| Compound | System | Theory | Remark | ∂E^f/∂ε_biax, (001) plane, tensile ε > 0, q = +1, E_F = VBM [meV/%] | Minimum ∂E_form/∂ε over orientations, uniaxial tension along [100] with lateral relaxation, charge state +1, Fermi level at E_v [meV/%] | Strain coefficient of the formation energy (tension positive) for uniaxial loading along [100] with free lateral relaxation, most positive over orientations, charge +1, Fermi level at E_V [meV/%] |
|---|---|---|---|---|---|---|
| corundum (aluminium oxide) | Y-Ga pair (Y_Al–Ga_Al), ground-state configuration in each charge state | DD-r2SCAN | the supercell may bias an open shell's anisotropy; not checked against measurements | -470 | -189 | -139 |